amorphous MoO$_{3}$ slab with a surface OH density of 4.1 per nm², modeling the native oxide on molybdenum, reaction [C2H3O2]* + Ru(tmm)(CO)3 → [C2H3O2]Ru(tmm)(CO)2* + CO (Ru(tmm)(CO)3 = tricarbonyl(trimethylenemethane)ruthenium) at a full inhibitor layer of acetic acid (bound by AcOH + OH* → C2H3O2* + H2O; 4.1 per nm²), slab cell with a surface area of 1.46 nm² by optB88-vdW//r2SCAN+rVV10 (remark: not checked against measurements; a structure isn't fully relaxed; one patch of a glass that a learned potential made; the reference layer relaxed to a lower form) => adsorbed-product state energy with respect to the isolated reactants 0.54 eV, energy of the separated products relative to the separated reactants 0.80 eV
reaction Pt(MeCp)(CH3)3* → Pt(cyclo[C(CH2)CHCHCHCH])(CH3)3* + H* on Si-terminated PtSi(011) (axes b < a < c) by r2SCAN+rVV10//rev-vdW-DF2 (remark: this method puts whole depositions too far uphill; a pose with a barely broken bond is lower) => ΔE of reaction with adsorbates at infinite separation -1.14 eV
step in which adsorbed HCOOH and adsorbed O react to give adsorbed HCOO and adsorbed OH on Ru(10$\bar{1}$1) by rev-vdW-DF2 (remark: not checked against measurements) => ΔE of reaction with adsorbates at infinite separation -0.45 eV
elementary step CH$_{3}$CCHC* → CH$_{2}$CCHC* + H* at the Co/Si-terminated (110) surface of CoSi$_{2}$ by rev-vdW-DF2 (remark: not checked against measurements) => ΔE of reaction with adsorbates at infinite separation 0.24 eV
Mo(OH)Cl* → Mo(OH)* + Cl* on the Mo/N-terminated β-Mo$_{2}$N(001) surface by RPBE//rev-vdW-DF2 (remark: this method puts whole depositions too far uphill) => ΔE of reaction with adsorbates at infinite separation 0.35 eV
surface reaction SiHCl$_{2}$_ads → SiHCl_ads + Cl_ads on single-crystal Ni(111) by optB88-vdW//rev-vdW-DF2 (remark: not checked against measurements) => ΔE of reaction with adsorbates at infinite separation -0.51 eV
a-HfO$_{2}$ with a surface OH coverage of 6.7 per nm², reaction Hf(OtBu)4 → Hf(OtBu)3* + OtBu* (Hf(OtBu)4 = tetrakis(tert-butoxo)hafnium), slab cell with a surface area of 2.39 nm² by HSE06-D3(BJ)//r2SCAN+rVV10 (remark: not checked against measurements; one patch of a glass that a learned potential made) => ΔE$_{r}$ for forming the adsorbed products from the non-interacting reactants, with the surface annealed -2.08 eV
a-Si$_{2}$N$_{2}$O with mixed termination (1.7 NH$_{2}$ + 3.4 OH + 3.4 NH per nm²), reaction O-H* + PCl3 → O-PCl2* + HCl, slab cell with a surface area of 1.18 nm² by HSE06-D3(BJ)//r2SCAN+rVV10 (remark: not checked against measurements; its edge-sharing tetrahedra may be unusually reactive; one patch of a glass that a learned potential made; the adsorbed by-product has given its proton to another atom; the slab has a lower form) => adsorbed-product state energy with respect to the isolated reactants -1.37 eV, energy of desorption of the volatile product 0.89 eV